| formula | symmetry | method | result |
|---|---|---|---|
| LaPuO2I2 | P4mm | r²SCAN+rVV10 | mean electron effective mass 13.00 electron masses |
| KTlPtF₆ | P-31c | r2SCAN | field gradient Vzz (K) 1.84 ×10²¹ V/m²; field gradient's asymmetry (K) 0.00; quadrupole coupling size (K) 2.68 MHz; highest NQR line (K) 1.34 MHz; field gradient Vzz (Tl) 6.57 ×10²¹ V/m²; field gradient's asymmetry (Tl) 0.00 |
| Ag2RhF5 | Cmcm | r²SCAN shifted to the HSE06 gap | theoretical onset above band gap 0.26 eV; onset of direct absorption at 10 per μm 3.07 eV; direct absorption at 589 nm 0.00 per μm; efficiency of an ideal solar cell 0.5 μm thick by direct absorption 7.1 % |
| AcI₂F | R3m | HSE06 | theoretical least direct gap 4.36 eV; theoretical band gap with spin-orbit coupling 3.88 eV; theoretical least direct gap with spin-orbit coupling 3.96 eV |
| MgPtZn | Cmcm | r2SCAN | width of hyperbolic range 0.00 eV; mean interband ε2 from 800 to 2500 nm 23 |
| Nb₆Mo₅Ga | Immm | r2SCAN | colour CIELAB (L*) 82; colour CIELAB (a*) 1; colour CIELAB (b*) 4; colour CIELAB (C*) 4 |
| MgWRu₂ | Fm-3m | r2SCAN | permittivity at 633 nm (ε1) 26; permittivity at 633 nm (ε2) 33 |
| YCuGa₂ | R-3m | r2SCAN | width of hyperbolic range 0.00 eV; mean interband ε2 from 800 to 2500 nm 20 |
| ScIr₃B₃ | P6₃/m | r2SCAN | electrons per atom (filled shells, Sc 3d) 1.9; band centre from the Fermi level (filled shells, Sc 3d) -3.58 eV; electrons per atom (filled shells, Ir 5d) 7.9; band centre from the Fermi level (filled shells, Ir 5d) -3.65 eV; electrons per atom (filled shells, B 2p) 2.5; band centre from the Fermi level (filled shells, B 2p) -5.04 eV |
| La4AsTe2Se | P2/m | r²SCAN+rVV10 | wavelength (dip in reflectance) 670 nm; reflectance (dip in reflectance) 11 % |
| Ba2Ca2BiSbS | I4mm | HSE06 | theoretical band gap 1.02 eV |
| ordered Rb₀.₅Na₂.₅P | Immm | r²SCAN+rVV10 | volume 29.6 Å³ per atom |
| Co₈Ir | I4/mmm | r2SCAN | states at the Fermi level per eV per atom of its element (Co 3d) 0.63; states at the Fermi level per eV per atom of its element (Ir 5d) 0.55 |
| Sc2ZnAl3 | P63/mmc | r2SCAN | magnetisation 0.069 T; spin polarisation at Fermi level 12 % |
| MnAu4 | Immm | r2SCAN | colour CIELAB (L*) 77; colour CIELAB (a*) 4; colour CIELAB (b*) 1; colour CIELAB (C*) 4 |
| Tl₂PbNp₃O₁₂ | C2/m | r²SCAN+U | net magnetic moment 0.06 μB per atom |
| Ca₂NiIr₂ | Immm | r2SCAN | volume 19.7 Å³ per atom |
| LaY₂HfN₄ | P2/m | r2SCAN | interband ε2 (0.5 eV) 0.12; interband ε2 (0.75 eV) 1.5; interband ε2 (1 eV) 1.3; interband ε2 (1.25 eV) 0.45; interband ε2 (1.5 eV) 0.28; interband ε2 (2 eV) 0.65 |
| Sn₄As₃Se | C2/m | r²SCAN+rVV10 | plasma frequency 7.09 eV; rms Fermi velocity 10.5 ×10⁵ m/s; resistivity times mean free path 10.7 ×10⁻¹⁶ Ω m²; lowest plasma frequency 6.72 eV; highest plasma frequency 7.50 eV; resistivity times mean free path along best axis 9.71 ×10⁻¹⁶ Ω m² |
| Ca₂Ni₄SnSi | P-3m1 | r2SCAN | wavelength (dip in reflectance) 550 nm; reflectance (dip in reflectance) 43 % |
| C16H13ClOS | Cc | r²SCAN+rVV10 | volume 10.2 Å³ per atom |
| Pt₅Au | P4/mmm | r2SCAN | mean Bader charge (Pt) -0.01 e; mean Bader charge (Au) 0.03 e |
| Sr2Cu4GaSn3 | P-4m2 | r2SCAN | theoretical band gap 0.00 eV |
| FePd₁₂Cu₃ | P4/mmm | r2SCAN | shear modulus 55.5 GPa; Young's modulus 151 GPa; Poisson ratio 0.36; density 11.1 g/cm³; hydrostatic bulk modulus 179 GPa; universal anisotropy index 1.2 |
| C₁₄H₁₄Mn₂N₂O₁₆P₂ | P-1 | r²SCAN+rVV10 | mean Bader charge (N) -1.38 e; mean Bader charge (H) 0.36 e; mean Bader charge (Mn) 1.60 e; mean Bader charge (C) 0.65 e; mean Bader charge (P) 3.88 e; mean Bader charge (O) -1.39 e |
| VWO₄ | P-1 | r²SCAN+U | formation energy -2.30 eV per atom |
| Ni₂Fe₃Ti(PO₄)₆ | R3 | HSE06 | theoretical gap of one spin 3.65 eV |
| NaPbCrF₆ | P-31c | r²SCAN+U | net magnetic moment 0.33 μB per atom |
| Sr₂RhIrSn₄ | Amm2 | r2SCAN | interband ε2 (3 eV) 12; interband ε2 (5 eV) 6.9 |
| TlPbInBr₆ | P-31c | r²SCAN+rVV10 | energy above hull 47 meV/atom; cohesive energy 2.87 eV/atom; density 5.19 g/cm³; formation energy with spin-orbit coupling -0.925 eV/atom |
| KNa₂PO₂S₂ | C2 | HSE06 | theoretical band gap 4.63 eV |
| TlBSe4 | C2/c | r²SCAN+rVV10 | electron mass (at 10° from the normal to the ab plane) 0.25 m_e; electron mass (at 10° from a) 1.8 m_e; electron mass (along b) 4.1 m_e |